Computed values

compound	space group	method	result
Cu2GaAlS4	I-4, no. 82	r2SCAN	mass density 3.96 g/cm3; energy above the convex hull of competing phases 1 meV atom⁻¹; cohesive energy of the solid 4.09 eV/atom
HfTi5N4	C2/m	r2SCAN	mass density 6.68 g/cm3; energy above the convex hull of competing phases 78 meV atom⁻¹; cohesive energy of the solid 6.49 eV/atom; electronic density of states at the Fermi level N(E_F) 0.51 per eV per atom
Ta63ReN64	I4/mmm, no. 139	r2SCAN	mass density 15.09 g/cm3; energy above the convex hull of competing phases 380 meV atom⁻¹; cohesive energy of the solid 7.33 eV/atom; electronic density of states at the Fermi level N(E_F) 0.30 per eV per atom
Cd2ZnSe3	Cc, no. 9	r2SCAN+rVV10	mass density 5.56 g/cm3; energy above the convex hull of competing phases 5 meV atom⁻¹; cohesive energy of the solid 2.83 eV/atom